## YGaI4 [C2/m, no. 12], sheet, 1L
HISS results
calculated lowest direct bandgap: 2.437 eV
hole effective mass (harmonic mean over directions): 0.627 mₑ

## MoW3Rh8 [Cm, no. 8]
BEEF-vdW results
electronic density of states near the Fermi level (within about 0.4 eV): 0.755 states/eV per atom

## Fe13Si3 [Pm-3m, no. 221], Cr incorporated on the Fe sublattice (site 3 of 4), site fraction 1/26
DFT-PBEsol results
remark: doubtful
electronic density of states near the Fermi level (within about 0.4 eV): 0.938 states/eV per atom
degree of spin polarisation around EF: 17.89 %
cell spin magnetic moment: 39.55 μB
maximum site-projected spin moment: 2.479 μB

## BaAg5Ga2 [Immm, no. 71], (010) facet, 11.3 Å thin film
r2SCAN+D4 results
remark: doubtful
electronic density of states near the Fermi level (within about 0.2 eV): 0.516 states/eV per atom

## ZrAuCu4 [F-43m, no. 216], neutral vacancy on the Zr sublattice, 24-atom supercell, elemental reference states
r2SCAN-L results
remark: doubtful: it includes the strain energy of another functional's geometry
E_form: 2.74 eV

## Sn2HgS3 [I4/mmm, no. 139], (100) facet, 8.1 Å thin film
SevenNet-l3i5 (machine-learned potential) results
γ_surf: 0.06 J/m^2

## Sc8Co3Au3Cu2 [I4/mmm, no. 139]
PET-OMat-S (machine-learned potential) results
aggregate shear-wave velocity VS: 2.139 km s⁻¹
Debye characteristic temperature from elastic data: 275.3 K

## SrZn3Ga9 [P-1, no. 2]
GAM results
electronic density of states near the Fermi level (within about 0.4 eV): 0.348 states/eV per atom

## YPt3P [Pm, no. 6]
r2SCAN+SOC results
electronic density of states near the Fermi level (within about 0.4 eV): 0.454 states/eV per atom

## Mg2PbS3 [P-3m1, no. 164], (11-20) facet, 5.7 Å thin film
HISS results
CBM depth below vacuum: 3.97 eV

## BeZnCd8S4Te6 [Pm, no. 6]
DFT-r2SCAN results
hole effective mass (harmonic mean over directions): 0.285 mₑ
ΔE_mix vs. R3m BeCd4S2Te3 and R3m ZnCd4S2Te3: -1.216 meV atom⁻¹

## K3BiO4 [P-1, no. 2], neutral vacancy on the K sublattice (site 1 of 3), 32-atom simulation cell
DFT-PBEsol results
calculated E_LUMO − E_HOMO: 0.000 eV

## Bi2AsS2 [C2/m]
PET-OMat-S (machine-learned potential) results
atomic volume: 26.9 Å³/atom

## Ta5Nb2MoC8 [Pm, no. 6]
DFT-HSE06 results
remark: doubtful: it includes the strain energy of another functional's geometry
ΔE_mix vs. Fmm2 Ta3NbC4 and Fmm2 NbMo3C4: 2.790 meV atom⁻¹

## Nb3W [R-3m, no. 166], (0001) facet, 4.6 Å thin film
DFT-r2SCAN results
electronic density of states near the Fermi level (within about 0.2 eV): 1.052 states/eV per atom

## Mo2GaC [R3m], Mn substituting for Mo (site 1 of 2), 25% Mn
HLE17 results
electronic density of states near the Fermi level (within about 0.4 eV): 0.556 states/eV per atom
degree of spin polarisation around EF: -2.57 %
cell spin magnetic moment: 2.35 μB
maximum site-projected spin moment: 2.951 μB